Simulation summary

vdW-DF2 predicts that a 2D sheet of tetragonal V2S (P4/nmm) (2 layers) has a WF of 4.62 eV.